* PH2* → PH* + H* on Ru(0001): RPBE//rev-vdW-DF2 (remark: the saddle is mainly another motion than the bond's breaking) transition-state energy relative to the adsorbed reactant 0.15 eV
* CHCCH* → CHCC* + H* on Mo(321): optB88-vdW//rev-vdW-DF2 (remark: the same calculation in rev-vdW-DF2 missed its lab check) transition-state energy relative to the adsorbed reactant 0.67 eV